Cr3MoO12 in I4mm; DFT (LDA); formation energy -1.9 eV per atom
W3Mo3PtAg in Pmmm, No. 47; r²SCAN+SOC; formation energy 0.3 eV per atom
H2NiO2 in P-3m1; PBE+D2 (remark: doubtful: it includes the strain energy of another functional's geometry); formation energy -0.9 eV per atom [lab value: formation enthalpy -530 kJ/mol, or -1.1 eV/atom]
Ca2ScMnBi4 in P-4m2, No. 115; DFT-r2SCAN (remark: doubtful: it includes the strain energy of another functional's geometry); formation energy -0.6 eV per atom
PtPdSi in F-43m, No. 216; DFT-PBE; formation energy -0.7 eV per atom
SnGeS2 in P4/mmm, No. 123; PET-OMat-S (machine-learned potential); formation energy -0.3 eV per atom
MnCoPt2 in Pmmm, No. 47; DFT-PBE; formation energy -0.3 eV per atom
In4AlAs2Sb3 in R3m, No. 160; DFT-PBEsol; formation energy -0.1 eV per atom